KAgAl2Cl8 [R-3, no. 148] was studied in r²SCAN+rVV10, where its volume equals 25 Å³/atom.